DFT results

compound & space group & case & theory & remark & maximum zone-center phonon frequency (no LO-TO splitting) [cm⁻¹] \\
\hline
orthorhombic NiCoFe2 & #51 & - & MEAM (force field) & without LO-TO splitting & 421 \\
monoclinic PtHfS2Se2 & #6 & strained +1.5% in shear between [010] and [100] & r2SCAN+rVV10 & without LO-TO splitting & 332 \\
hexagonal SnIn & #194 & - & GGA-PBE & without LO-TO splitting & 116 \\
MgScSe2I & I-4m2 & at 4.5 GPa & r²SCAN & without LO-TO splitting & 330 \\
tetragonal Bi2PbTe4 & #119 & - & PET-OMat-S (machine-learned potential) & without LO-TO splitting & 109 \\
trigonal ScIn3N4 & #156 & - & r²SCAN & without LO-TO splitting & 626 \\
orthorhombic Ti3Ca2BaO9 & #65 & - & MACE-MPA-0 (machine-learned potential) & without LO-TO splitting & 816 \\
trigonal Al5ScN6 & #156 & - & GGA-PBEsol & without LO-TO splitting & 829 \\